First-principles data

Task: estimate the r²SCAN result for rhombohedral In3Ga2P2As3 [R3m].
Answer: wavenumber of the lowest-lying optical phonon at the Brillouin zone centre (negative if imaginary) 37.01 1/cm

Task: estimate the r²SCAN result for antiperovskite La3InO.
Answer: wavenumber of the lowest-lying optical phonon at the Brillouin zone centre (negative if imaginary) 86.67 1/cm

Task: estimate the optPBE-vdW result for cubic PdAl2 [Fm-3m] ((001) plane strained biaxially by +2.4%).
Answer: wavenumber of the lowest-lying optical phonon at the Brillouin zone centre (negative if imaginary) 215.9 1/cm

Q: What does r²SCAN give for trigonal RbLiSnCl6 [P312] ((0001) plane strained biaxially by +1.6%, remaining dimensions unchanged)?
A: The wavenumber of the lowest-lying optical phonon at the Brillouin zone centre (negative if imaginary) is 46.38 1/cm.

Task: estimate the SevenNet-0 (machine-learned potential) result for hexagonal Zr2ZnC [P63/mmc].
Answer: wavenumber of the lowest-lying optical phonon at the Brillouin zone centre (negative if imaginary) 46.21 1/cm

Task: estimate the LDA result for rhombohedral Sb3Se2 [R-3m] ((0001) plane strained biaxially by -3.6%).
Answer: wavenumber of the lowest-lying optical phonon at the Brillouin zone centre (negative if imaginary) 45.02 1/cm

Task: estimate the MACE-MPA-0 (machine-learned potential) result for hexagonal BaCuSn [P63/mmc].
Answer: wavenumber of the lowest-lying optical phonon at the Brillouin zone centre (negative if imaginary) 49.71 1/cm

Task: estimate the MACE-MPA-0 (machine-learned potential) result for rhombohedral HgZn4SSe4 [R3m] ((10-10) plane strained biaxially by +1%).
Answer: wavenumber of the lowest-lying optical phonon at the Brillouin zone centre (negative if imaginary) 23.59 1/cm

Q: What does PET-OMat-S (machine-learned potential) give for tetragonal AlAs (aluminium arsenide) [P42/mnm]?
A: The wavenumber of the lowest-lying optical phonon at the Brillouin zone centre (negative if imaginary) is 32.05 1/cm.

Task: estimate the HSE result for orthorhombic In4AlPAs4 [Imm2] (uniaxial strain ∥ [100]: +2%).
Answer: wavenumber of the lowest-lying optical phonon at the Brillouin zone centre (negative if imaginary) 48.84 1/cm

Q: What does PET-OMAD-S (machine-learned potential) give for ZrAuGa2 [P4/mmm]?
A: The wavenumber of the lowest-lying optical phonon at the Brillouin zone centre (negative if imaginary) is 70.41 1/cm.

Q: What does r²SCAN give for tetragonal InAl3P2As2 [P-4m2] (uniaxial strain ∥ [110]: +2%)?
A: The wavenumber of the lowest-lying optical phonon at the Brillouin zone centre (negative if imaginary) is 64.28 1/cm, the directionally averaged lattice thermal conductivity κ_L at 300 K is 21.39 W/m-K, the κ_lat ⊥ c at 300 K is 25.78 W/m-K, the lattice thermal conductivity parallel to c (300 K) is 12.61 W/m-K and the average lattice thermal conductivity of the isotopically pure crystal at 300 K is 21.42 W/m-K.

Task: estimate the GGA-PBEsol result for SnSi4C2Ge3 [Imm2].
Answer: wavenumber of the lowest-lying optical phonon at the Brillouin zone centre (negative if imaginary) 41.74 1/cm

Q: What does GGA-PBEsol give for CuHg2InS4 [Cm] (on the lattice of CuHg2InSe4)?
A: The wavenumber of the lowest-lying optical phonon at the Brillouin zone centre (negative if imaginary) is 19.20 1/cm.

Q: What does PET-OMat-S (machine-learned potential) give for chalcopyrite GaAlN2 ((001) plane strained biaxially by -2.25%)?
A: The wavenumber of the lowest-lying optical phonon at the Brillouin zone centre (negative if imaginary) is 208.9 1/cm, the directionally averaged lattice thermal conductivity κ_L at 300 K is 94.16 W/m-K, the κ_lat ⊥ c at 300 K is 90.03 W/m-K, the lattice thermal conductivity parallel to c (300 K) is 102.4 W/m-K and the average lattice thermal conductivity of the isotopically pure crystal at 300 K is 99.32 W/m-K.

Q: What does GGA-PBEsol give for scrutinyite (plumbic oxide) ([001]–[100] shear strain: +3.6%)?
A: The wavenumber of the lowest-lying optical phonon at the Brillouin zone centre (negative if imaginary) is 77.17 1/cm.